compound & case & theory & remark & result \\
\hline
bare Ru(0001) surface & reaction HfCp(NMe2)3 → C11H22HfN3* + H* (by C-H scission; HfCp(NMe2)3 = (cyclopentadienyl)tris(dimethylamido)hafnium) at a full inhibitor layer of thiophene (bound by thiophene → C4H4S*; 2.5 per nm²), 10 Pa gas pressure, 1.57 nm² cell & transition-state theory on r2SCAN+rVV10 & not checked against measurements; with estimated vibrations & Arrhenius activation energy of the reaction from the adsorbed state (250 °C) 0.48 eV; log10 of the prefactor of the reaction from the adsorbed state in s⁻¹ (250 °C) 8.4; log10 of the rate constant of the reaction from the adsorbed state in s⁻¹ (250 °C) 3.8; log10 of the reverse rate constant in s⁻¹ (250 °C) 12.2; log10 of the reaction probability per collision (250 °C) -6.9 \\
NH$_2$/NH-terminated amorphous Si$_3$N$_4$ (4.3 NH$_2$/nm², 4.3 NH/nm²) & reaction [C4H10O3Si]H* + HfCl4 → [C4H10O3Si]HfCl3* + HCl at a full inhibitor layer of butyltrihydroxysilane (bound by Si(nBu)(OH)3 + NH2* → SiC4H11O3* + NH3; 3.4 per nm²), 10 Pa gas pressure, 1.16 nm² cell & transition-state theory on r2SCAN+rVV10 & not checked against measurements; from a constrained structure, not a true saddle; its edge-sharing tetrahedra may be unusually reactive; one patch of a glass that a learned potential made; the slab has a lower form; the top may be a constrained point on the way into the layer; with estimated vibrations & Arrhenius activation energy of the reaction from the adsorbed state (250 °C) 0.71 eV; log10 of the prefactor of the reaction from the adsorbed state in s⁻¹ (250 °C) 14.4; log10 of the rate constant of the reaction from the adsorbed state in s⁻¹ (250 °C) 7.5; log10 of the reaction probability per collision (250 °C) -1.1 \\
bare W(110) & reaction HfI4 → HfI3* + I* at a full inhibitor layer of acetylacetone (enol) (bound by Hacac → C5H7O2* + ½ H2; 2.7 per nm²), less one molecule per cell,, 1.48 nm² cell, gas at 10 Pa & transition-state theory on rev-vdW-DF2//r2SCAN+rVV10 & not checked against measurements; with estimated vibrations & Arrhenius activation energy of the reaction from the adsorbed state (250 °C) 0.74 eV; log10 of the rate constant of the reaction from the adsorbed state in s⁻¹ (250 °C) 6.0; log10 of the reverse rate constant in s⁻¹ (250 °C) 11.1; log10 of the forward rate per site in s⁻¹, ignoring the reverse reaction (250 °C) 3.9 \\
Cu$_2$O(100) slab with 5.6 bridge-bonded OH per nm² (native Cu oxide model) & reaction [C2H5O]* + HfCl4 → Cl* + [C2H5O]HfCl3 at a full inhibitor layer of ethanol (bound by EtOH + OH* → C2H5O* + H2O; 5.6 per nm²), less one molecule per cell,, 10 Pa gas pressure, 1.43 nm² cell & transition-state theory on rev-vdW-DF2//r2SCAN+rVV10 & not checked against measurements; from a constrained structure, not a true saddle; with estimated vibrations & Arrhenius activation energy of the reaction from the adsorbed state (250 °C) 0.86 eV; log10 of the rate constant of the reaction from the adsorbed state in s⁻¹ (250 °C) 4.9; log10 of the reaction probability per collision (250 °C) -6.3 \\
TiN (100), bare & reaction Mo(MeCp)(CO)2(NO) → O* + C8H7MoNO2* (Mo(MeCp)(CO)2(NO) = dicarbonyl(methylcyclopentadienyl)(nitrosyl)molybdenum) at a full inhibitor layer of bis(dimethylamino)dimethylsilane (bound by SiMe2(NMe2)2 → SiC4H12N* + C2H6N*; 1.1 per nm²), 10 Pa gas pressure, 1.78 nm² cell & transition-state theory on rev-vdW-DF2//r2SCAN+rVV10 & not checked against measurements; from a constrained structure, not a true saddle; its electronic state is in doubt; the rate leaves out the wait in a deeper state, so may be far too fast; the top may be a constrained point on the way into the layer; with estimated vibrations & Arrhenius activation energy of the reaction from the adsorbed state (250 °C) 0.99 eV; log10 of the rate constant of the reaction from the adsorbed state in s⁻¹ (250 °C) 3.9; log10 of the reverse rate constant in s⁻¹ (250 °C) -7.8; log10 of the reaction probability per collision (250 °C) -7.3 \\
amorphous SiO2 with 4.1 OH per nm² & reaction [C4H9O3P]H* + Hf(NMe2)4 → [C4H9O3P]Hf(NMe2)3* + HNMe2 (Hf(NMe2)4 = tetrakis(dimethylamido)hafnium) at a full inhibitor layer of butylphosphonic acid (bound by BuPO3H2 + OH* → PC4H10O3* + H2O; 3.4 per nm²), 1.45 nm² cell, gas at 10 Pa & transition-state theory on optB88-vdW//r2SCAN+rVV10 & not checked against measurements; from a constrained structure, not a true saddle; one patch of a glass that a learned potential made; the slab has a lower form; the top may be a constrained point on the way into the layer; with estimated vibrations & Arrhenius activation energy of the reaction from the adsorbed state (250 °C) 0.27 eV; log10 of the rate constant of the reaction from the adsorbed state in s⁻¹ (250 °C) 7.7; log10 of the reaction probability per collision (250 °C) -2.9 \\
Si$_{0.5}$Ge$_{0.5}$(100)-(2×1) with the dangling bond of each dimer atom saturated by one H & reaction Si-H* + BuSH → Si-SBu* + H2 (BuSH = butanethiol), 10 Pa gas pressure, 1.22 nm² cell & transition-state theory on rev-vdW-DF2//r2SCAN+rVV10 & this method missed its lab check on sticking probabilities; one random arrangement of the alloy & Arrhenius activation energy of the reaction from the adsorbed state (250 °C) 1.36 eV; log10 of the rate constant of the reaction from the adsorbed state in s⁻¹ (250 °C) -1.2; log10 of the reverse rate constant in s⁻¹ (250 °C) -8.4; log10 of the reaction probability per collision (250 °C) -15.2 \\
bare Cu(111) & reaction RuO4 → RuO3* + O* at a full inhibitor layer of acetic acid (bound by AcOH → C2H3O2* + ½ H2; 6.7 per nm²), less one molecule per cell,, 1.48 nm² cell, gas at 10 Pa & transition-state theory on r2SCAN+rVV10 & not checked against measurements; the inhibitors move aside, over an unknown barrier; with estimated vibrations & Arrhenius activation energy of the reaction from the adsorbed state (250 °C) 0.81 eV; log10 of the prefactor of the reaction from the adsorbed state in s⁻¹ (250 °C) 13.2; log10 of the rate constant of the reaction from the adsorbed state in s⁻¹ (250 °C) 5.3; log10 of the reverse rate constant in s⁻¹ (250 °C) 11.0; log10 of the forward rate per site in s⁻¹, ignoring the reverse reaction (250 °C) 4.2 \\
bare Mo(110) surface & reaction MoO2Cl2 → MoO2Cl* + Cl* at a full inhibitor layer of (diethylamino)trimethylsilane (bound by SiMe3(NEt2) → C4H10N* + SiC3H9*; 1.3 per nm²), 10 Pa gas pressure, 1.54 nm² cell & transition-state theory on rev-vdW-DF2//r2SCAN+rVV10 & not checked against measurements; a lower path may exist; from a constrained structure, not a true saddle; the inhibitors move aside, over an unknown barrier; the top may be a constrained point on the way into the layer; with estimated vibrations & Arrhenius activation energy of the reaction from the adsorbed state (400 °C) 0.75 eV; log10 of the rate constant of the reaction from the adsorbed state in s⁻¹ (400 °C) 8.3; log10 of the reverse rate constant in s⁻¹ (400 °C) -13.5; log10 of the reaction probability per collision (400 °C) -3.3 \\
Co(0001), with a full layer of H in fcc hollows & reaction BuSH → SBu* + H* (by S-H scission; BuSH = butanethiol), 0.84 nm² cell, gas at 10 Pa & transition-state theory on rev-vdW-DF2//r2SCAN+rVV10 & this method missed its lab check on sticking probabilities & Arrhenius activation energy of the reaction from the adsorbed state (250 °C) 0.81 eV; log10 of the rate constant of the reaction from the adsorbed state in s⁻¹ (250 °C) 3.8; log10 of the reverse rate constant in s⁻¹ (250 °C) 12.5; log10 of the reaction probability per collision (250 °C) -8.8 \\
a-HfO$_2$ with a surface OH coverage of 6.7 per nm² & reaction O-H* + HfCp(NMe2)3 → O-Hf(C5H5)(NMe2)2* + HNMe2 (HfCp(NMe2)3 = (cyclopentadienyl)tris(dimethylamido)hafnium) at a full inhibitor layer of benzenethiol (bound by PhSH + OH* → C6H5S* + H2O; 4.2 per nm²), 10 Pa gas pressure, 1.19 nm² cell & transition-state theory on HSE06-D3(BJ)//r2SCAN+rVV10 & not checked against measurements; a higher saddle may lie on the way; a surface atom is drawn up, over an unknown barrier; an unconfirmed saddle; one patch of a glass that a learned potential made; with estimated vibrations & Arrhenius activation energy of the reaction from the adsorbed state (250 °C) 3.33 eV; log10 of the rate constant of the reaction from the adsorbed state in s⁻¹ (250 °C) -24.0; log10 of the reaction probability per collision (250 °C) -35.7 \\
a-TiO$_2$ with a surface OH coverage of 4.1 per nm² & reaction O-H* + MoO2Cl2 → O-MoO2Cl* + HCl at a full inhibitor layer of (dimethylamino)trimethylsilane (bound by SiMe3(NMe2) + H* → SiC3H9* + C2H7N; 3.4 per nm²), less one molecule per cell,, 10 Pa gas pressure, 1.46 nm² cell & transition-state theory on rev-vdW-DF2//r2SCAN+rVV10 & not checked against measurements; one patch of a glass that a learned potential made; with estimated vibrations & Arrhenius activation energy of the reaction from the adsorbed state (400 °C) 0.68 eV; log10 of the rate constant of the reaction from the adsorbed state in s⁻¹ (400 °C) 8.2; log10 of the reverse rate constant in s⁻¹ (400 °C) 9.1; log10 of the reaction probability per collision (400 °C) -5.7 \\
hydroxylated (-111) surface of monoclinic ZrO$_2$, with 4.5 bridging OH groups per nm² & reaction O-[C3H9Si]* + MoO2Cl2 → O-MoO2Cl* + [C3H9Si]Cl at a full inhibitor layer of (dimethylamino)trimethylsilane (bound by SiMe3(NMe2) + H* → SiC3H9* + C2H7N; 3.0 per nm²), 10 Pa gas pressure, 1.33 nm² cell & transition-state theory on HSE06-D3(BJ)//r2SCAN+rVV10 & not checked against measurements; from a constrained structure, not a true saddle; the top may be a constrained point on the way into the layer; with estimated vibrations & Arrhenius activation energy of the reaction from the adsorbed state (400 °C) 0.83 eV; log10 of the rate constant of the reaction from the adsorbed state in s⁻¹ (400 °C) 4.8; log10 of the reverse rate constant in s⁻¹ (400 °C) -0.3; log10 of the reaction probability per collision (400 °C) -9.7 \\
amorphous Al2O3 with 7.2 OH per nm² & reaction C3H7Cl2Si* + H2 → C3H8Cl2Si + H* at a full inhibitor layer of trichloro(propyl)silane (bound by Si(nPr)Cl3 + H* → SiC3H7Cl2* + HCl; 2.7 per nm²), 1.11 nm² cell, gas at 10 Pa & transition-state theory on HSE06-D3(BJ)//r2SCAN+rVV10 & r2SCAN+rVV10 missed its lab check on layers' densities and losses; a higher saddle may lie on the way; one patch of a glass that a learned potential made; other bonds change too; the slab has a lower form & Arrhenius activation energy of the reaction from the adsorbed state (250 °C) 2.04 eV; log10 of the rate constant of the reaction from the adsorbed state in s⁻¹ (250 °C) -9.6; log10 of the reverse rate constant in s⁻¹ (250 °C) 5.9; log10 of the reaction probability per collision (250 °C) -21.9 \\
amorphous WO$_3$, OH coverage 4.1 nm⁻² (native WOx model) & reaction OH* + Hacac → acac* + H2O (Hacac = acetylacetone (enol)), 10 Pa gas pressure, 1.46 nm² cell & transition-state theory on r2SCAN+rVV10 & this method missed its lab check on sticking probabilities; one patch of a glass that a learned potential made; with estimated vibrations & Arrhenius activation energy of the reaction from the adsorbed state (250 °C) 1.36 eV; log10 of the prefactor of the reaction from the adsorbed state in s⁻¹ (250 °C) 13.0; log10 of the rate constant of the reaction from the adsorbed state in s⁻¹ (250 °C) -0.1; log10 of the reaction probability per collision (250 °C) -9.7 \\
bare Pt(111) surface & reaction HfCl4 → HfCl3* + Cl* at a full inhibitor layer of acetic acid (bound by AcOH → C2H3O2* + ½ H2; 7.2 per nm²), less one molecule per cell,, 10 Pa gas pressure, 1.67 nm² cell & transition-state theory on r2SCAN+rVV10 & not checked against measurements; an inhibitor lifts off the surface, over an unknown barrier; includes a rearrangement of the surface; the inhibitors move aside, over an unknown barrier; with estimated vibrations & Arrhenius activation energy of the reaction from the adsorbed state (250 °C) 0.16 eV; log10 of the prefactor of the reaction from the adsorbed state in s⁻¹ (250 °C) 13.1; log10 of the rate constant of the reaction from the adsorbed state in s⁻¹ (250 °C) 11.6; log10 of the reverse rate constant in s⁻¹ (250 °C) 7.7; log10 of the forward rate per site in s⁻¹, ignoring the reverse reaction (250 °C) 4.1 \\